Computed values

orthorhombic CaCd in Pnma, orthorhombic was studied in r²SCAN+D4, where its D(E) averaged from about 0.2 eV below to about 0.2 eV above EF equals 0.770 states/eV per atom.
cubic Pd2MnGa in Fm-3m, cubic was studied in WC, where its D(E) averaged from about 0.2 eV below to about 0.2 eV above EF equals 0.486 states/eV per atom, its Fermi velocity averaged over the Fermi surface equals 6.282 10⁵ m/s, its spin polarization P close to the Fermi level equals -19.89 % and its highest spin magnetic moment among all atomic sites equals 3.663 μB.
tetragonal UAuSb2 in P4/nmm, tetragonal was studied in DFT-r2SCAN (remark: not the ground state), where its D(E) averaged from about 0.2 eV below to about 0.2 eV above EF equals 0.891 states/eV per atom, its spin polarization P close to the Fermi level equals 81.14 % and its highest spin magnetic moment among all atomic sites equals 2.433 μB.
trigonal Sc2CuGa3 in P3m1, trigonal was studied in r²SCAN+D3(BJ)-ATM, where its D(E) averaged from about 0.2 eV below to about 0.2 eV above EF equals 0.198 states/eV per atom.
tetragonal Ta2Ru4NiIr in P4/mmm, tetragonal was studied in TM, where its D(E) averaged from about 0.2 eV below to about 0.2 eV above EF equals 0.984 states/eV per atom.
orthorhombic ordered Sb2Se0.5Te2.5 in Imm2, orthorhombic (under 3 GPa) was studied in DFT-r2SCAN, where its D(E) averaged from about 0.2 eV below to about 0.2 eV above EF equals 0.604 states/eV per atom.
Within BEEF-vdW, hexagonal Sr4PdCuZn2 in P-6m2, hexagonal is found to have a D(E) averaged from about 0.2 eV below to about 0.2 eV above EF of 0.780 states/eV per atom.
A 2D sheet of ZrSnSe4 (ε_biax = +0.5% in plane) was studied in DFT-PBEsol, where its D(E) averaged from about 0.2 eV below to about 0.2 eV above EF equals 0.207 states/eV per atom, its strain energy equals 0.380 meV/atom and its mean normal membrane stress (tension positive) equals 0.335 N/m.
monoclinic Ta2Re4W in C2/m, monoclinic was studied in DFT-PBEsol, where its D(E) averaged from about 0.2 eV below to about 0.2 eV above EF equals 0.686 states/eV per atom, its shear modulus (VRH average) equals 151.2 GPa, its Hill-averaged Young's modulus equals 392.5 GPa, its ν_VRH equals 0.298, its longitudinal acoustic velocity (polycrystalline average) equals 5.161 km s⁻¹ and its polycrystalline transverse sound velocity equals 2.769 km s⁻¹.
tetragonal Sc3HfZn4 in P4/mmm, tetragonal was studied in vdW-DF, where its D(E) averaged from about 0.2 eV below to about 0.2 eV above EF equals 0.926 states/eV per atom.
tetragonal Ba2Zn7Ga in P-4m2, tetragonal was studied in optPBE-vdW, where its D(E) averaged from about 0.2 eV below to about 0.2 eV above EF equals 0.689 states/eV per atom.
LuCoGa5 in P4/mmm was studied in DFT-HSE06, where its D(E) averaged from about 0.2 eV below to about 0.2 eV above EF equals 0.208 states/eV per atom.